DFT results

[r²SCAN with spin–orbit coupling] beryllium bromide (BeBr₂) (space group Ibam, No. 72), free holes: S (300 K, doping 1e+18 cm⁻³) = 724 uV/K, S (300 K, doping 1e+19 cm⁻³) = 526 uV/K, S (300 K, doping 1e+20 cm⁻³) = 329 uV/K, S (300 K, doping 1e+21 cm⁻³) = 144 uV/K
[DFT (r2SCAN)] Ti₆O (space group P3̄1c, No. 163) (remark: without LO-TO splitting): top zone-centre optical mode = 511 cm-1